Calculated properties

DFT-r2SCAN run on CdSc2O4 in Fd-3m finished: calculated density = 4.807 g/cm^3, average nearest-neighbor distance ⟨dNN⟩ = 2.136 Å, lattice constant a = 9.028 Å, ⟨dNN⟩ (Sc site, 6-fold coordination) = 2.126 Å
PBE+D3(BJ) run on trigonal SnMoS₂Se₂ in P3m1 finished: calculated density = 5.825 g/cm^3, average nearest-neighbor distance ⟨dNN⟩ = 2.553 Å, lattice constant a = 3.432 Å, unit cell dimension c = 12.20 Å, ⟨dNN⟩ (Sn site, 6-fold coordination) = 2.629 Å
DFT-PBEsol run on B2 PdMn in Pm-3m (remark: not the ground state) finished: calculated density = 9.269 g/cm^3, average nearest-neighbor distance ⟨dNN⟩ = 2.658 Å, lattice constant a = 3.069 Å, ⟨dNN⟩ (Pd site, 8-fold coordination) = 2.658 Å; vs expt.: a = 3.16 Å (β, CsCl type, approximate)
DFT-PBE run on Mn2SbCd in P-6m2 finished: calculated density = 6.789 g/cm^3, average nearest-neighbor distance ⟨dNN⟩ = 2.757 Å, lattice constant a = 4.081 Å, ⟨dNN⟩ (Cd site, 6-fold coordination) = 2.801 Å